Simulation summary

Task: estimate the DFT (PBEsol) result for the (001) Ti₅NbZn₆ surface [Immm] (17.8 Å thick film).
Answer: work function Φ 4.06 eV

Q: What does DFT-LDA give for Si4C3Ge [Pmm2]?
A: The DOS near EF (about ±0.4 eV) is 0.104 states/eV per atom.